DFT results

[DFT-PBE] NbHfSr₂O₆ [#123], uniaxial strain ε = +1.5% along [001]: density of states within about 0.2 eV of the Fermi energy = 0.279 states/eV per atom, total energy per atom referenced to zero strain = 2.682 meV/atom, tension-positive uniaxial stress = 4.296 GPa